DFT results

formula; space group; case; theory; remark; result
intermetallic Pt4Pd3; Immm; neutral Pd vacancy defect (next to 6 Pd and 6 Pt), 35-atom cell; r²SCAN+SOC; -; N(E) within ~0.4 eV of EF 1.428 states/eV per atom
FrPbSb (francium lead antimonide); C2/m; -; r²SCAN+rVV10; -; N(E) within ~0.4 eV of EF 0.184 states/eV per atom
intermetallic ScCoCuSn; F-43m; neutral Cu vacancy defect, 32-atom cell; r²SCAN+rVV10; doubtful: the cells may differ in a second way, such as a distortion that only some of them made, so their differences needn't come from the stated change; N(E) within ~0.4 eV of EF 0.501 states/eV per atom
Hf2Pd9Bi; P4/mmm; neutral Pd vacancy (site 4 of 4), 24-atom cell; GGA-PBEsol; -; N(E) within ~0.4 eV of EF 0.338 states/eV per atom
intermetallic Hf2Zr7; P-62m; -; r²SCAN+SOC; -; N(E) within ~0.4 eV of EF 1.029 states/eV per atom
CaCo2SiGe; I4mm; neutral Ca vacancy defect, 25-atom cell; LDA; -; N(E) within ~0.4 eV of EF 0.557 states/eV per atom
intermetallic TaNb14Mo; P4/mmm; -; HSE12; -; N(E) within ~0.4 eV of EF 1.039 states/eV per atom
Sn7GeSi6; R3m; substitutional In impurity at the Sn site (site 6 of 7), 1 in 21; optB88-vdW; -; N(E) within ~0.4 eV of EF 0.133 states/eV per atom
MoVS2Se2; Pm; neutral Se vacancy (site 1 of 4), 24-atom cell; rVV10; -; "N(E) within ~0.4 eV of EF 0.276 states/eV per atom; total spin magnetic moment of the cell 0.032 μB; largest atomic spin magnetic moment 0.373 μB"
Ti3VC3 (titanium vanadium carbide); Cmcm; substitutional Ta impurity at the Ti site (site 2 of 2), 1 in 12; GGA-PBEsol; -; N(E) within ~0.4 eV of EF 0.444 states/eV per atom
beta-tungsten; -; substitutional La (12-fold site), 6.25% La; GGA-PBEsol; -; N(E) within ~0.4 eV of EF 0.672 states/eV per atom
6R-tantalum diselenide; R3m; substitutional Na impurity at the Ta site (site 1 of 2), 1 in 8; rVV10; doubtful: the cells may differ in a second way, such as a distortion that only some of them made, so their differences needn't come from the stated change; N(E) within ~0.4 eV of EF 0.543 states/eV per atom
Sr9In3O2 (strontium indium oxide); P-3m1; substitutional Ca impurity at the Sr site (12-fold site), 1 in 18; GGA-PBEsol; -; N(E) within ~0.4 eV of EF 0.778 states/eV per atom
L12 FePd3; -; substitutional Y impurity at the Pd site, 1 in 24; r²SCAN; -; "N(E) within ~0.4 eV of EF 0.699 states/eV per atom; spin polarization near the Fermi level -47.81 %; largest atomic spin magnetic moment 3.604 μB"
TiPd5Si; P4/mmm; neutral Pd interstitial, 28-atom cell; r²SCAN; -; N(E) within ~0.4 eV of EF 0.331 states/eV per atom
Sr3BiO6 (strontium bismuth oxide); R-3; substitutional Ba impurity at the Sr site (site 2 of 2), 16.7% Ba; r²SCAN; -; N(E) within ~0.4 eV of EF 1.059 states/eV per atom
Ti5AlSb2; C2/c; neutral Al vacancy, 32-atom cell; r²SCAN; -; N(E) within ~0.4 eV of EF 0.957 states/eV per atom
MgZn2-type TiZn2; -; -; GGA-PBEsol; -; "N(E) within ~0.4 eV of EF 0.710 states/eV per atom; spin polarization near the Fermi level -16.37 %; largest atomic spin magnetic moment 0.960 μB"
TiCoSi (titanium cobalt silicide); P-62m; substitutional Cd impurity at the Co site, 1 in 9; r²SCAN; -; N(E) within ~0.4 eV of EF 0.631 states/eV per atom
Y8C3NS4; R-3m; substitutional Te impurity at the S site (site 2 of 2), 1 in 8; r²SCAN; -; N(E) within ~0.4 eV of EF 0.150 states/eV per atom
Hf2Ti5N7 (hafnium titanium nitride); R-3m; -; GGA-PBEsol; -; N(E) within ~0.4 eV of EF 0.383 states/eV per atom
intermetallic Au3Cu8; C2/m; neutral Cu vacancy defect (site 3 of 4), 33-atom cell; HSE; -; N(E) within ~0.4 eV of EF 0.241 states/eV per atom
AuCuIn4; P4/mmm; neutral Au-on-Cu antisite, 24-atom cell; r²SCAN+SOC; -; N(E) within ~0.4 eV of EF 0.289 states/eV per atom
intermetallic Mg2Sc3Hf; P4/mmm; -; r²SCAN+SOC; -; N(E) within ~0.4 eV of EF 0.993 states/eV per atom
FePt4Ni3; I4/mmm; neutral Pt-on-Fe antisite, 32-atom cell; r²SCAN; -; "N(E) within ~0.4 eV of EF 0.900 states/eV per atom; spin polarization near the Fermi level -55.55 %; total spin magnetic moment of the cell 27.2 μB; largest atomic spin magnetic moment 3.457 μB"
TlSe-type InGaSe2; -; neutral He interstitial, 32-atom cell; r²SCAN; -; N(E) within ~0.4 eV of EF 0.122 states/eV per atom
Sc2PdPt8Bi; I4/mmm; middle pair; HISS; -; N(E) within ~0.4 eV of EF 0.380 states/eV per atom
TiNbCo6; Fm-3m; Hf substituting for Ti, 1 in 4; r²SCAN+SOC; -; N(E) within ~0.4 eV of EF 0.985 states/eV per atom
HfTi5N6; P4/mmm; C substituting for N (site 3 of 4), 1 in 24; r²SCAN+rVV10; -; N(E) within ~0.4 eV of EF 0.386 states/eV per atom
UReB3; P63/mmc; Sc substituting for U, 1 in 12; rMS-RPBEl; doubtful; N(E) within ~0.4 eV of EF 0.631 states/eV per atom
PtPd3Te8 (platinum palladium telluride); P-3m1; -; AM05; -; N(E) within ~0.4 eV of EF 0.459 states/eV per atom
CaLa2Zn; P4/mmm; neutral N interstitial, 32-atom cell; r²SCAN+SOC; -; N(E) within ~0.4 eV of EF 1.016 states/eV per atom